First-principles data

HfTcPtAl (space group F-43m, cubic) by HSE06 -> calculated lowest direct bandgap 0.50 eV, calculated SOC-corrected band gap 0.42 eV, calculated SOC-corrected minimum direct gap 0.42 eV
Cs2AgRhBr6 (space group Fm-3m, cubic) by HSE06 -> calculated lowest direct bandgap 1.69 eV, calculated SOC-corrected band gap 1.40 eV, calculated SOC-corrected minimum direct gap 1.56 eV
Li2AsHS4 (space group Pmn21) by HSE06 -> calculated lowest direct bandgap 3.06 eV, calculated SOC-corrected band gap 2.82 eV
CaLa2Cu2O6 (space group I4/mmm, tetragonal) by HSE06 -> calculated lowest direct bandgap 3.46 eV
HoY4N5 (space group I4/mmm, tetragonal) by r2SCAN (remark: 4f levels left out) -> calculated lowest direct bandgap 0.65 eV
W2TeSe3 (space group P-6m2) by HSE06 -> calculated lowest direct bandgap 1.18 eV, calculated SOC-corrected band gap 0.88 eV, calculated SOC-corrected minimum direct gap 0.88 eV
LuTeCl (space group Pmmn, orthorhombic) by r2SCAN+rVV10 -> calculated lowest direct bandgap 1.68 eV, calculated SOC-corrected band gap 1.30 eV
CsKLiCl3 (space group Cmcm, orthorhombic) by r2SCAN+rVV10 -> calculated lowest direct bandgap 5.77 eV